Computed values

1. the aqueous cleavage of the Si-Si bond of SiF3-SiH(SiH3)2 (a cluster model of silicon) by water, 3 further explicit waters, in pure water, associative path: r²SCAN-D4/SMD//B3LYP-D4 (remark: this method missed its lab check) Gibbs energy of the reactant complex relative to the separated reactants (25 °C) 19.1 kJ/mol, Gibbs energy of the first transition state relative to the separated reactants (Si-O forms, 25 °C) 22.9 kJ/mol, Gibbs energy of the first intermediate relative to the separated reactants (adduct, 25 °C) 3.3 kJ/mol, Gibbs energy of the second transition state relative to the separated reactants (Si-O forms, 25 °C) 37.5 kJ/mol, Gibbs energy of the second intermediate relative to the separated reactants (adduct, 25 °C) 22.8 kJ/mol, Gibbs energy of the third transition state relative to the separated reactants (Si-O breaks and H transfer, 25 °C) 33.1 kJ/mol
2. an As vacancy near the interface of Al2O3 on As-terminated In0.5Ga0.5As(001), 3.8 Å into the In0.5Ga0.5As from interface 1, the upper As-terminated (001) face of In0.5Ga0.5As against Al2O3, at a site bonded to 2 Ga + 2 In, Fermi level at the VBM of In0.5Ga0.5As, against grey As: DFT-r2SCAN (remark: one site in one model; includes a wider rearrangement of the stack; not converged with the cell's size; not checked against measurements) formation energy (charge -1) 2.87 eV, formation energy (charge -2) 3.41 eV
3. diffusion of the pair of substitutional Zn and a vacancy on Si sites along the (011) twin boundary in C54 TiSi2, axis convention a < b < c (shortest to longest): DFT-r2SCAN (remark: not checked against measurements) migration barrier (along [100]) 0.94 eV, migration barrier (along [01-1]) 1.02 eV, migration barrier in the easiest direction minus the bulk's 0.08 eV, migration barrier in the easiest direction minus the bulk's, plus the segregation energy -0.39 eV
4. Cl diffusion along the Σ5 (001) twist grain boundary in bcc Mo: DFT-PBEsol (remark: the same calculation in r2SCAN missed its lab check) migration barrier of the pair of substitutional Cl and a vacancy on Mo sites (along [310]) 1.52 eV, migration barrier of the pair of substitutional Cl and a vacancy on Mo sites (along [-130]) 1.52 eV, migration barrier of the Cl interstitial or interstitialcy (along [310]) 1.47 eV, migration barrier of the Cl interstitial or interstitialcy (along [-130]) 1.47 eV
5. aqueous cleavage of the Si-Sb bond of SiF3-SbH2 (a cluster model of antimony-doped silicon) by F⁻, 3 additional explicit waters, etchant concentration 1 mol/L, associative mechanism, alternative to the lowest-energy path located: ωB97M-V/C-PCM//B3LYP-D4 (remark: this method missed its lab check; rough, as a constrained structure stands in for a saddle) Gibbs energy barrier at 25 °C (largest rise from the reactants or any minimum reached first) 43.0 kJ/mol
6. SiO2 on the polar faces of 4H-SiC, C atom (bonded to 1 F at 1.42 Å and 3 Si at 1.87 to 1.89 Å; bonded to the added F; 0.9 Å into the 4H-SiC from the interface at the C face (000-1) of 4H-SiC) at a C dangling bond (backed by three Si) with added F (charge 0; 0.2 Å into the 4H-SiC from the interface at the C face (000-1) of 4H-SiC) in a stack: PBEsol ΔSCF on HSE06 geometries (remark: atoms' shifts narrowly missed their lab check; one small model of the interface) core-level C 1s binding-energy shift (relative to the same atom without the defect) 1.90 eV, initial-state part of the C 1s shift (relative to the same atom without the defect) 1.91 eV, final-state (screening) part of the C 1s shift (relative to the same atom without the defect) -0.01 eV
7. gaseous Ga(NEtMe)2, name: bis(ethylmethylamido)gallium: binary-encounter-Bethe (BEB) theory on G0W0 levels//ωB97X-D3(BJ) (remark: not checked against measurements) electron-impact ionization rate coefficient (Maxwellian electrons, kT = 2 eV) 1.2e-15 m³/s, electron-impact ionization rate coefficient (Maxwellian electrons, kT = 3 eV) 7.4e-15 m³/s, electron-impact ionization rate coefficient (Maxwellian electrons, kT = 5 eV) 4.1e-14 m³/s, electron-impact ionization rate coefficient (Maxwellian electrons, kT = 10 eV) 1.9e-13 m³/s
8. otherwise unpassivated Ge(001)-(2×1), reaction SH* → S* + H* (decomposition of an adsorbed fragment; the group's H moves to a surface Ge atom that is two bonds from its site, and its S atom bonds to a surface Ge atom that is bonded to its site) at the two atoms of one dimer (Ge-SH and Ge-H), cell cross-section 2.56 nm² parallel to the surface: r²SCAN+rVV10 zero-point correction to the activation barrier -0.08 eV, zero-point correction to the reaction energy -0.01 eV
9. amorphous Ga-Zn mixed oxide with a molar Ga-to-Zn ratio of 1:2, O atom (bonded to 1 Ga and 2 Zn; 3.30 Å from the defect) at an O vacancy (charge 0; the missing O was bonded to 1 Ga and 3 Zn; nearest metals Zn at 1.6 Å, Zn at 1.7 Å, Ga at 1.8 Å, Zn at 2.3 Å and Zn at 3.5 Å): DFT-r2SCAN (remark: not checked against measurements; a learned potential made the glass; with the core hole its sign may differ) initial-state O 1s binding-energy shift (relative to its element's mean in the defect-free film) 0.30 eV, initial-state O 1s binding-energy shift (relative to the same atom without the defect) -0.06 eV
10. a-In$_{2}$O$_{3}$, O atom (bonded to 5 In; 2.58 Å from the defect) at an O vacancy holding two H (charge 0; as two H on metals; the missing O was bonded to 3 In; nearest metals In at 2.2 Å, In at 2.3 Å, In at 2.4 Å, In at 3.2 Å and In at 3.2 Å): DFT-r2SCAN (remark: such values missed their lab check; a learned potential made the glass) quadrupole coupling C_Q of ¹⁷O 1.00 MHz, field-gradient asymmetry η 0.45
11. Ru (Fm$\bar{3}$m, #225), sheared along [$\bar{1}$$\bar{1}$2] on (111), cell otherwise free to relax: DFT-r2SCAN (remark: past the first instability in r2SCAN) stiffness of the softest long-wavelength acoustic wave (at 10.5% shear strain) 120.2 GPa, stiffness of the softest long-wavelength acoustic wave (at 14% shear strain) 115.2 GPa, stiffness of the softest long-wavelength acoustic wave (at 24.5% shear strain) 2.4 GPa
12. cubic BN (F-43m) with a 1.56% Se fraction on the N sublattice (1.3×10²¹ cm⁻³), periodic neutral impurities, r2SCAN lattice of the undoped host, spin-orbit coupling neglected: HSE06 on r²SCAN geometries (remark: not checked against measurements) band velocity relative to the undoped band's (corrected for the array's band folding, at the Fermi surface) 1, spectral weight kept by the unfolded band (at the Fermi surface) 92 %, share of the band on Se (at the Fermi surface) 4.0 %, share of the band on the replaced atom before doping (at the Fermi surface) 0.6 %
13. adsorbate-free Cu (111) facet, Cl atom (bonded to 3 Cu of the surface) of the adsorbed product of the step WCl5 → WCl4* + Cl*, 1.14 nm⁻² coverage: PBEsol ΔSCF on r²SCAN+rVV10 geometries (remark: not checked against measurements; may be in another magnetic state; the product may have lower forms) core-level Cl 2p3/2 binding-energy shift (relative to Cl bonded to H in gaseous HCl, after adding the adsorbate-free surface's work function) -4.18 eV
14. reaction of Mo(N(CH$_{3}$)$_{2}$)4 with Al(CH$_{3}$)$_{3}$ in the gas phase to give Mo(N(CH$_{3}$)$_{2}$)3(CH$_{3}$) and Al(N(CH$_{3}$)$_{2}$)(CH$_{3}$)$_{2}$: ωB97M-V//ωB97X-D3(BJ) (remark: not checked against measurements; a ground state's spin is unsure) reaction enthalpy at 298 K 2.8 kJ/mol, Gibbs energy of reaction at 100 °C and 1 bar -2.4 kJ/mol, Gibbs energy of reaction at 200 °C and 1 bar -4.6 kJ/mol, Gibbs energy of reaction at 300 °C and 1 bar -6.8 kJ/mol, Gibbs energy of reaction at 400 °C and 1 bar -9.2 kJ/mol
15. clean (10$\bar{1}$0) facet of GaN, ordered monolayer of the thiol C11H22S (R-SH → RS* + H*, R = undec-10-enyl, H* on a surface anion), coverage 2.43 molecules nm⁻², 2 per surface cell: BEEF-vdW on rev-vdW-DF2 geometries (remark: not checked against measurements) reaction energy per molecule (from the uncoated surface and the gas, negative if favourable) -3.11 eV
16. WC (P$\bar{6}$m2, #187), structure type WC, [2$\bar{1}$$\bar{1}$0] tensile test at a constant 8 GPa confining pressure, otherwise relaxed, stress and strain zeroed after hydrostatic loading: DFT-r2SCAN true tensile stress (at 15% tensile strain) 62.7 GPa, true tensile stress (at 17.5% tensile strain) 67.4 GPa, true tensile stress (at 20% tensile strain) 70.7 GPa, true tensile stress (at 22.5% tensile strain) 72.0 GPa, true tensile stress (at 25% tensile strain) 71.7 GPa, true tensile stress (at 27.5% tensile strain) 70.6 GPa
17. Al$_{2}$Cu (I4/mcm, #140), C16-type structure, fully relaxed shear deformation in the (110)[001] system: DFT-PBEsol (remark: the same calculation in r2SCAN missed its lab check; in r2SCAN an instability sets in before the peak) ideal shear strength (first peak of the true stress) 9.43 GPa
18. α-Al$_{2}$O$_{3}$, vacancy–Ca defect pair (V$_{O}$–Ca$_{Al}$), charge +1, atom: Ca with 7 O at 2.10 to 2.87 Å, part of the defect: PBEsol ΔSCF on r²SCAN geometries (remark: such values missed their lab check, which had only other elements) core-level Ca 2p binding-energy shift (relative to Ca on Al's site at charge -1) 2.18 eV
19. amorphous Al2O3 on monolayer WSe2, O dangling bond (backed by one Al) (charge -1; 1.7 Å into the amorphous Al2O3 from the interface; nearest its centre are O at 0.0 Å, H at 1.0 Å and Al at 1.8 Å) in a stack: PBEsol on HSE06+D3(BJ) geometries (remark: atoms' shifts narrowly missed their lab check; one small model of the interface; includes a wider rearrangement of the stack; a bond of the stack has broken; the defect has rebonded away from its first site) initial-state O 1s binding-energy shift caused by the defect (one atom 3.3 Å from the defect's centre) -0.56 eV, initial-state O 1s binding-energy shift caused by the defect (one atom 3.4 Å from the defect's centre) -0.42 eV, initial-state Al 2p binding-energy shift caused by the defect (one atom 3.4 Å from the defect's centre) -0.38 eV
20. gas-phase dissociative ionization e⁻ + Pt(CO)3(PMe3) → Pt(CO)3⁺ + PMe3 + 2 e⁻: r²SCAN-D4//ωB97X-D3(BJ) (remark: not checked against measurements) thermochemical threshold energy at 0 K 10.08 eV
21. third TS of aqueous Si–N bond scission by HF in SiF$_{3}$-N(SiH$_{3}$)$_{2}$ (a molecular model of silicon nitride), 1 further explicit water, etchant at 1 mol/L, associative path; at this point: Si-O forms: B3LYP-D4/C-PCM Si-N distance (bond to the leaving group) 1.958 Å, magnitude of the imaginary frequency 87 cm-1, Si-O distance (forming bond) 2.922 Å, angle between the forming bond and the bond to the leaving group 69 degrees
22. a-InGaZnO (In:Ga:Zn = 1:1:2), O atom (bonded to 1 Ga and 2 Zn; 3.14 Å from the defect) (the lower in shift of 2 such) at an O vacancy (charge 0; the missing O was bonded to 1 Ga and 3 Zn; nearest metals Ga at 1.4 Å, Zn at 1.7 Å, Zn at 1.7 Å, Zn at 2.3 Å and Zn at 3.3 Å): DFT-r2SCAN (remark: not checked against measurements; a learned potential made the glass; with the core hole its sign may differ) initial-state O 1s binding-energy shift (relative to its element's mean in the defect-free film) -0.24 eV, initial-state O 1s binding-energy shift (relative to the same atom without the defect) 0.22 eV
23. Ge–N bond breaking by HF(aq) aided by H$_{3}$O⁺(aq) at an oxidized germanium nitride surface (cluster model: GeF$_{3}$-NH$_{2}$), reactants plus 3 explicit H2O, preformed etchant complex conc. 1 M, associative mechanism: ωB97M-V/SMD//B3LYP-D4 (remark: this method missed its lab check; the change with temperature is unreliable) Gibbs energy barrier at 80 °C (largest rise from the reactants or any minimum reached first) 96.9 kJ/mol, log10 of the Eyring rate per bond in s⁻¹ (80 °C, 1 mol/L of preassociated etchant) -1.5
24. amorphous WO3, reaction W-O + H2 → W-H + H-O of one molecule with one W-O bond, at one 1.7 Å bond picked for a low product, with the attacked W bonded to 4 O, and the leaving O to 1 W: PBE0-D3(BJ) on r²SCAN+rVV10 geometries (remark: a learned potential made the glass; its cells are open ones, with large voids; reducing the cations instead may be far more favourable; the attacked bond doesn't fully break) computed gap of the cell at Γ (at the transition state) 4.20 eV, computed gap of the cell at Γ (in the product) 4.37 eV